Computed values

We ran PBE on Cs2CaF4 in I4/mmm and found that its heat of formation is -3.2 eV/atom.
We ran r2SCAN on U2BN in P21/m and found that its magnetic moment per atom is 0.0 μB per atom.